When triclinic W₂O₃I₂Br₂ [P1] is calculated with TM, the calculated bandgap energy is 0.00 eV.
We ran r2SCAN+rVV10+SOC on the (010) face of monoclinic RbInP [C2/m] (10.4 Å thick film) and found that its surface energy σ is 0.63 J/m2.
When a slab cut parallel to the (112̄0) plane of MnCuGa (about 8 Å thick, with silver in place of the outermost copper) is calculated with DFT (PBEsol), the vacuum work function is 4.72 eV.
When the (100) face of tetragonal ScTiTaO₆ [P4₂nm] (4.7 Å thick film) is calculated with hybrid DFT (HSE06), the calculated minimum direct energy gap is 5.040 eV.
When the (110) face of cubic Y₂PdGa [Fm3̄m] (5.0 Å thick film) is calculated with DFT (r2SCAN), the average DOS within approximately ±0.2 eV of the Fermi level is 0.967 states/eV per atom.
We ran DFT (r2SCAN) on a neutral Al vacancy in tetragonal Sc₅Ag₄Al [P4/mmm] (40-atom supercell, elemental reference states) and found that its E_f is 1.80 eV.
We ran DFT (PBEsol) on the (101) face of tetragonal Ru₂ZnAl₃ [P4/mmm] (8.7 Å thick film) and found that its average DOS within approximately ±0.2 eV of the Fermi level is 0.439 states/eV per atom.
When a neutral interstitial Li atom in monoclinic ordered Mg₀.₃₇₅Cd₀.₆₂₅S₀.₇₅Se₀.₂₅ [Cm] (32-atom supercell, elemental reference states) is calculated with PET-MAD-S 1.6 (machine-learned potential), the E_f is -0.62 eV.